Simulation summary

At the DFT (r2SCAN) level, the (10-1) surface of K6PbMgSc4S12 in P2/m shows an E_surf of 0.3 J/m2.
According to DFT (r2SCAN), a (109)-oriented surface of Ti2NiB3 in Pmmm, orthorhombic (treated as non-magnetic) has an E_surf of 3.0 J/m2.
At the r²SCAN+U level, a (0001)-oriented surface of Fe3In2GaO9 in P6_3/mcm, hexagonal (remark: may be polar) shows an E_surf of 1.4 J/m2.
According to r²SCAN+rVV10, a (301)-oriented surface of Tl4SnS4 in P2/m, monoclinic has an E_surf of 0.2 J/m2.